{"formula": "the reaction HCOOH* → HCO* + OH* on Mo(110) precovered with 10.7 O per nm²", "case": "1.12 nm² cell", "xc": "harmonic transition-state theory on RPBE//rev-vdW-DF2", "remark": "the layer has a lower arrangement that the search missed; the barrier may be far too high, as the path may not begin at the reactant's lowest pose; counts from the reactant's rearranged layer; the top may be too high, as its layer is in a higher form than the reactant's; any barrier to entering the layer is left out", "common logarithm of the reaction probability per surface collision from the gas phase at 300 °C, layer blocking not included": -14.0}
{"formula": "decomposition of surface-bound RhCl(PF3)2 to surface-bound Rh(PF3)2 and Cl on Rh(111) already carrying 2.5 Cl adatoms per nm²", "case": "1.57 nm² cell", "xc": "harmonic transition-state theory on rev-vdW-DF2", "remark": "this method missed its lab check on clean surfaces' barriers; may be too fast, as any rise to the separated fragments isn't counted", "common logarithm of the reaction probability per surface collision from the gas phase at 300 °C, layer blocking not included": 0.0}